compound	system	theory	remark	result
amorphous In-Zn oxide (In:Zn = 1:2)	O atom (neighbours Zn at 2.02 Å (which has 4 O), In at 2.14 Å (6 O), In at 2.18 Å (6 O)), defect-free, quenched sample 5	r2SCAN ΔSCF	not checked against measurements; a learned potential made the glass	oxygen 1s core-level binding energy minus its mean value in the film without defects -0.01 eV
TaN(001)–amorphous SiO2–TaN(001) junction with O added at an areal density of 4.0 nm⁻²	O atom (bonded to 1 Si at 1.66 Å and 1 Ta at 1.92 Å with an angle of 141°; 2.7 Å from the defect's centre; 2.2 Å into the amorphous SiO2 from the electrode's outer plane) at interstitial N (2.0 Å into the amorphous SiO2 from the electrode's outer plane) in a stack	LAK ΔSCF on r2SCAN geometries	atoms' shifts narrowly missed their lab check; one small model of the interface; atoms move off their sites; the shift's zero is unsure by a few tenths of an eV	ΔBE(O 1s) vs. the defect-free a-SiO2 average at 3–5.5 Å from the metal -1.97 eV